DFT (r2SCAN) predicts that Ta2NbPd8 (space group C2/m) has a mean Bader atomic volume of tantalum of 13.0 Å³, a mean Bader atomic volume of niobium of 13.1 Å³ and a mean Bader atomic volume of palladium of 16.5 Å³. DFT (r2SCAN) gives monoclinic NaEu3S4O16 (space group No. 6) a mean Bader atomic volume of sodium of 9.3 Å³, a mean Bader atomic volume of europium of 16.9 Å³, a mean Bader atomic volume of sulfur of 3.3 Å³ and a mean Bader atomic volume of oxygen of 13.9 Å³. DFT (r2SCAN) gives FeB-type NiY (space group No. 62) a mean Bader atomic volume of yttrium of 16.9 Å³ and a mean Bader atomic volume of nickel of 23.2 Å³. r2SCAN+rVV10 predicts that Te3Se (space group P4/mmm) has a mean Bader atomic volume of tellurium of 30.2 Å³ and a mean Bader atomic volume of selenium of 26.9 Å³. r2SCAN+U predicts that monoclinic CuZnS2O8 (space group No. 14) has a mean Bader atomic volume of copper of 10.0 Å³, a mean Bader atomic volume of zinc of 8.7 Å³, a mean Bader atomic volume of sulfur of 3.4 Å³ and a mean Bader atomic volume of oxygen of 13.9 Å³. r2SCAN+rVV10 gives orthorhombic RhSr3P2 (space group No. 62) a mean Bader atomic volume of strontium of 20.5 Å³, a mean Bader atomic volume of rhodium of 24.6 Å³ and a mean Bader atomic volume of phosphorus of 33.6 Å³. DFT (r2SCAN) gives monoclinic Ni2Co4La3 (space group No. 12) a mean Bader atomic volume of lanthanum of 22.1 Å³, a mean Bader atomic volume of cobalt of 18.2 Å³ and a mean Bader atomic volume of nickel of 18.8 Å³. r2SCAN+rVV10 gives triclinic InPb2CsCl8 (space group No. 2) a mean Bader atomic volume of cesium of 36.7 Å³, a mean Bader atomic volume of lead of 24.7 Å³, a mean Bader atomic volume of indium of 13.4 Å³ and a mean Bader atomic volume of chlorine of 30.3 Å³. DFT (r2SCAN) predicts that monoclinic In3AgBa6 (space group No. 11) has a mean Bader atomic volume of barium of 34.5 Å³, a mean Bader atomic volume of silver of 46.1 Å³ and a mean Bader atomic volume of indium of 49.7 Å³. DFT (r2SCAN) gives Mg2CuAgBi2 (space group Pm) a mean Bader atomic volume of magnesium of 7.5 Å³, a mean Bader atomic volume of copper of 21.1 Å³, a mean Bader atomic volume of silver of 27.5 Å³ and a mean Bader atomic volume of bismuth of 37.6 Å³. DFT (r2SCAN) gives orthorhombic AuCuLa4 (space group No. 62) a mean Bader atomic volume of lanthanum of 28.4 Å³, a mean Bader atomic volume of copper of 27.3 Å³ and a mean Bader atomic volume of gold of 34.4 Å³. DFT (r2SCAN) predicts that orthorhombic AlY5Ge5 (space group No. 63) has a mean Bader atomic volume of yttrium of 16.8 Å³, a mean Bader atomic volume of aluminum of 18.1 Å³ and a mean Bader atomic volume of germanium of 28.1 Å³. DFT (r2SCAN) gives orthorhombic Pt2MoSi3 (space group No. 26) a mean Bader atomic volume of molybdenum of 14.7 Å³, a mean Bader atomic volume of platinum of 19.7 Å³ and a mean Bader atomic volume of silicon of 11.4 Å³. DFT (r2SCAN) gives Zr2Cr3Si4 (space group P21/c) a mean Bader atomic volume of zirconium of 13.7 Å³, a mean Bader atomic volume of chromium of 11.4 Å³ and a mean Bader atomic volume of silicon of 17.2 Å³. DFT (r2SCAN) predicts that hexagonal FeV3Hf2 (space group No. 194) has a mean Bader atomic volume of hafnium of 15.8 Å³, a mean Bader atomic volume of vanadium of 14.8 Å³ and a mean Bader atomic volume of iron of 18.5 Å³. r2SCAN+rVV10 gives PbBi6Te10 (space group R-3m) a mean Bader atomic volume of lead of 27.2 Å³, a mean Bader atomic volume of bismuth of 27.4 Å³ and a mean Bader atomic volume of tellurium of 40.2 Å³. DFT (r2SCAN) predicts that orthorhombic GaRuPuH2 (space group No. 63) has a mean Bader atomic volume of plutonium of 19.1 Å³, a mean Bader atomic volume of ruthenium of 17.4 Å³, a mean Bader atomic volume of gallium of 15.8 Å³ and a mean Bader atomic volume of hydrogen of 5.0 Å³. r2SCAN+U predicts that PbMnIrO6 (space group P-31c) has a mean Bader atomic volume of lead of 20.4 Å³, a mean Bader atomic volume of manganese of 6.7 Å³, a mean Bader atomic volume of iridium of 10.9 Å³ and a mean Bader atomic volume of oxygen of 13.2 Å³. DFT (r2SCAN) gives tetragonal Hg2Pt (space group No. 123) a mean Bader atomic volume of platinum of 19.3 Å³ and a mean Bader atomic volume of mercury of 23.9 Å³. r2SCAN+rVV10 predicts that triclinic C7H3OClF2 (space group No. 2) has a mean Bader atomic volume of carbon of 9.2 Å³, a mean Bader atomic volume of hydrogen of 6.0 Å³, a mean Bader atomic volume of oxygen of 17.8 Å³, a mean Bader atomic volume of chlorine of 30.3 Å³ and a mean Bader atomic volume of fluorine of 14.6 Å³. r2SCAN+U gives orthorhombic Ti2AlO5 (space group No. 63) a mean Bader atomic volume of aluminum of 3.2 Å³, a mean Bader atomic volume of titanium of 7.8 Å³ and a mean Bader atomic volume of oxygen of 13.7 Å³. DFT (r2SCAN) gives monoclinic Au2Mg3Ca2 (space group No. 12) a mean Bader atomic volume of calcium of 15.7 Å³, a mean Bader atomic volume of magnesium of 13.2 Å³ and a mean Bader atomic volume of gold of 47.7 Å³. r2SCAN+rVV10 predicts that monoclinic ordered BBr2Cl (space group No. 6) has a mean Bader atomic volume of boron of 4.4 Å³, a mean Bader atomic volume of bromine of 37.6 Å³ and a mean Bader atomic volume of chlorine of 33.6 Å³. r2SCAN+rVV10 gives monoclinic ThSr3Na2S6 (space group No. 12) a mean Bader atomic volume of sodium of 9.5 Å³, a mean Bader atomic volume of strontium of 18.6 Å³, a mean Bader atomic volume of thorium of 21.1 Å³ and a mean Bader atomic volume of sulfur of 35.0 Å³.